atomic O adsorbed on bare hexagonal La2O3(0001), θ = 0.83 nm⁻²
functional: ωB97M-V//r2SCAN+rVV10
remark: not checked against measurements
adsorption energy (negative if bound): -2.69 eV
adsorption energy (against half a free O2 molecule): -0.02 eV

RuOF* on Ru(0001)
functional: r2SCAN+rVV10//rev-vdW-DF2
remark: the same calculation in rev-vdW-DF2 missed its lab check; may be bound too weakly, as this method favours another spin
adsorption energy (negative if bound): -5.29 eV
formation energy (against Ru(s), HF(g), H2O(g) and H2(g)): 0.35 eV